monoclinic ordered Sc0.125Al0.875N (Cm, No. 8), Ru(Al) defect, ordered compound, not a random alloy, Wyckoff site 2a, 4 × N at d_avg = 1.91 Å by DFT-HSE06 (remark: less sure for a partly filled d or f shell; the host's gap may be too narrow) => E(1+/2+) - E_VBM 1.07 eV, E_CBM - E(1+/2+) 4.31 eV, E(0/1+) - E_VBM 2.64 eV, E_CBM - E(0/1+) 2.73 eV, E(1-/0) - E_VBM 3.39 eV, E_CBM - E(1-/0) 1.99 eV
I in place of one Si atom 5.4 Å below the Si-terminated C49-TiSi2(021) surface, axes a < c < b by rev-vdW-DF2 (remark: this method missed its lab check on pure metals; the real surface would probably be partly covered by its own adatoms) => reaction energy for substituting I for Si, consuming HI(g) and yielding ½ H2(g) and Si(s) 3.22 eV
a-HfO2 with a surface OH coverage of 6.7 per nm², reaction O-H* + Ru(EtCp)2 → O-Ru(EtCp)* + EtCpH (Ru(EtCp)2 = bis(ethylcyclopentadienyl)ruthenium) at a full inhibitor layer of trimethoxy(propyl)silane (bound by Si(nPr)(OMe)3 + H* → SiC5H13O2* + CH4O; 2.5 per nm²), cell footprint 1.19 nm², gas pressure set to 10 Pa by transition-state theory on ωB97M-V//r2SCAN+rVV10 (remark: not checked against measurements; from a constrained structure, not a true saddle; one patch of a glass that a learned potential made; the final products' energy is unknown; with estimated vibrations) => log10(r_net / s⁻¹) per site at 150 °C, competing reactions neglected -48.7, log10(r_net / s⁻¹) per site at 250 °C, competing reactions neglected -39.7, log10(r_net / s⁻¹) per site at 350 °C, competing reactions neglected -33.6
β-Si3N4(0001) termination carrying 6.0 NH2 + 6.0 NH per nm², surface N atom (bonded to H and Si, and to Zr of the adsorbate; accepting an H bond from N; 0.1 Å above the adsorbate-free surface's top heavy atom) beside the adsorbed product of the step N-Zr(NMe2)3* + NH3 → N-Zr(NH2)(NMe2)2* + HNMe2 (earlier: Zr(NMe2)4 binds at N-H and loses NMe2 as HNMe2), adsorption density 0.67 nm⁻² by PBEsol ΔSCF on r2SCAN+rVV10 geometries (remark: its lab check passed, but had no case like this; the product may have lower forms) => BE(N 1s) relative to E_vac of the surface prior to adsorption (single-line experimental calibration) 400.29 eV, N 1s core-level shift with respect to the substrate line -0.26 eV
gas-phase reaction Al(iBu)Cl2 → AlHCl2 + Me2C=CH2 by transition-state theory on PBE0-D3(BJ) (remark: not checked against measurements; the saddle lies below the separated products) => log10 of the high-pressure-limit rate constant in s⁻¹ at 200 °C -0.5, log10 of the high-pressure-limit rate constant in s⁻¹ at 300 °C 1.8, log10 of the high-pressure-limit rate constant in s⁻¹ at 400 °C 3.4
α-quartz SiO2 (P3221, No. 154), B(Si)-C(O) pair, charge 0, spin 1/2, about C1 symmetry, nucleus: Si with 3 O at 1.62 to 1.63 Å and 1 C at 1.85 Å, 1.85 Å from the atom with the most spin by PBEsol on HSE06 geometries => N↑ − N↓ in the atom's Voronoi cell 0.038 electrons
COOH adsorbed on Si-terminated tetragonal WSi2(112) by rev-vdW-DF2 (remark: this method missed its lab check) => formation energy taking H2O(g), CH4(g) and H2(g) as reference states 1.29 eV
PdCd (P4/mmm) by LAK (remark: not checked against measurements) => ρ₀λ product along a (constant mean free path approximation) 14.1 ×10⁻¹⁶ Ω m², ρ₀λ product along c (constant mean free path approximation) 8.64 ×10⁻¹⁶ Ω m², (ρ₀λ)_avg, average over transport directions, constant mean free path 11.7 ×10⁻¹⁶ Ω m²
the gas-phase dissociative electron attachment e⁻ + NCl2Br → NCl2 + Br⁻ by r2SCAN-D4//ωB97X-D3(BJ) (remark: not checked against measurements) => thermodynamic energy threshold E_thr at 0 K -2.43 eV
bare Mo(110), reaction MoCl5 → MoCl4* + Cl* at a full inhibitor layer of 1-octanethiol (bound by OctSH → C8H17S* + ½ H2; 5.9 per nm²), less one molecule per cell,, 1.54 nm² cell, gas at 10 Pa by transition-state theory on rev-vdW-DF2//r2SCAN+rVV10 (remark: not checked against measurements; each molecule is taken to wait as the bound ion; from a constrained structure, not a true saddle; the adsorbed precursor is ionized, so this holds only at about one per cell; the inhibitors move aside, over an unknown barrier; the reference layer relaxed to a lower form; the top may be a constrained point on the way into the layer; with estimated vibrations) => log10[k(400 °C)/s⁻¹] for the adsorbed precursor state reacting 3.6
intact Si–Si bond close to the Si4O5N2/Si(001) interface, 1.0 Å into the Si from interface 1, total charge 0, reaction: Si-Si + NH3 → Si-NH2 + H-Si by HISS + transition-state theory with a kT/h prefactor (remark: one path at one site in one model; not checked against measurements) => log10(kf/s⁻¹) with zero-point energy correction at 125 °C -17.4, log10(kf/s⁻¹) with zero-point energy correction at 400 °C -4.8, log10(k_rev/s⁻¹) with zero-point energy correction at 125 °C -10.0, log10(k_rev/s⁻¹) with zero-point energy correction at 400 °C -0.4
gaseous Mo(OH)4, name: tetrahydroxomolybdenum by ωB97X-D3(BJ) => net Hirshfeld charge on the Mo atom 0.87 e, algebraically smallest sum of Hirshfeld atomic charges over one hydroxo ligand -0.25 e, most positive Hirshfeld fragment charge of a hydroxo (OH) ligand -0.20 e, integrated spin density on the Mo atom (Hirshfeld partitioning) 1.65, min ρ_spin(OH ligand, Hirshfeld) 0.07, highest Hirshfeld spin population ρ_spin on a single OH ligand 0.15
silyl-transfer reaction RhCl(PF3)2 + SiH2Cl2 → Rh(SiHCl2)(PF3)2 + HCl in the gas phase by ωB97X-D3(BJ) => ΔrS(298 K, 1 bar) -29.1 J/(mol K), vibrational zero-point term in ΔrH -6.4 kJ mol⁻¹
isolated system of one neutral cobalt atom and one neutral arsenic atom, lowest-lying state found, measured from the free-atom dissociation limit by scalar-relativistic ωB97M-V (remark: not checked against measurements) => pair potential V(r) at r = 2 Å -1.201 eV
hydroxylated anatase TiO2(001) surface (4.7 terminal OH/nm²), N atom (bonded to 2 C and Si, and to Ti of the surface) of intact adsorbed SiMe3(NMe2), adsorption density 0.78 nm⁻² by HSE06 ΔSCF on r2SCAN+rVV10 geometries (remark: not checked against measurements; the real surface's full reconstruction is left out; at best metastable, as a reacted form is lower) => XPS chemical shift of N 1s with respect to N bonded to 2 C and one Si in gaseous (dimethylamino)trimethylsilane 0.45 eV
TiO2:Al,Ta (rutile, 1 Al_Ti + 1 Ta_Ti in 8 f.u.), lowest-energy configuration found, (001) film under -2% biaxial strain, space group Cm, ideal rutile axes with a ≤ b, single domain at 0 K and constant strain by DFT (LDA) (remark: the same calculation in r2SCAN+rVV10 missed its lab check; the cell is polar, so this may be a frozen ferroelectric's response; r2SCAN+rVV10 missed a lab check of how strain shifts anatase's soft mode; undoped rutile TiO2 comes out much too soft) => out-of-plane induced polarization at 1 MV/cm (softer sense) 7.43 μC cm⁻², energy density ∫E dP on charging to 1 MV/cm in the softer of the two out-of-plane directions 3.71 J/cm³